Computed values

C [Fd-3m], Au on C's site, charge -1, 2 unpaired electrons / r2SCAN meta-GGA (remark: rough, as its spin state depends on the k-points) / minimum principal value of the onsite force-constant tensor Φ$_{ii}$ of the gold atom 37.0 eV/Å² / Au self-force constant in the principal direction of intermediate stiffness 37.0 eV/Å² / on-site spring constant k$_{max}$ of gold in the direction of greatest stiffness 47.7 eV/Å²
monoclinic HfO2 [P21/c], Ni on Hf's site, net spin 1 μB at charge -1 and 2 μB at charge -2 / HISS (remark: the spin is unsure) / configuration-coordinate difference ΔQ between the q = -1 and q = -2 equilibrium geometries 2.36 amu^½ Å / max. atomic displacement, -1/-2 0.26 Å
gaseous RuO2H, name: hydridodioxoruthenium / ωB97M-V//ωB97X-D3(BJ) (remark: not checked against measurements; unsure, as CCSD(T) disagrees) / IE_ad (rearranged cation structure) 8.67 eV
the reactant complex of the gas-phase ligand exchange SiH3N(CH3)2 + AlH3 → SiH4 + AlH2(N(CH3)2), singlet / PW6B95-D3(BJ)//ωB97X-D3(BJ) (remark: not checked against measurements) / H − H(separated reactants) at 298 K -110.2 kJ mol⁻¹